| formula | symmetry | system | method | average DOS within approximately ±0.4 eV of the Fermi level [states/eV per atom] |
|---|---|---|---|---|
| La3Te2S | P-3m1 | neutral La interstitial, 24-atom cell | r2SCAN+SOC | 0.566 |
| Ba2SbTe5 | I4mm | Sn incorporated on the Sb sublattice, 1 in 4 | HSE12s | 0.180 |